First-principles data

crystal & symmetry & functional & energy of mixing from Sn2S3Se and Ge2S3Se in the C2 structure [meV/atom] \\
\hline
SnGe$_{3}$S$_{6}$Se$_{2}$ & P1 & r2SCAN+D3(BJ) & 0.592 \\
SnGeS$_{3}$Se & P1 & r2SCAN+D3(BJ) & -3.363 \\